DFT results

[HSE06 hybrid DFT] PbInBr3 (Cmcm): computed bandgap energy = 2.60 eV
[r2SCAN meta-GGA] ZrIr2 (Pnma): mass density = 16.18 g/cm3, crystal binding energy relative to isolated atoms = 7.43 eV/atom, DOS at the Fermi level = 0.573 per eV per atom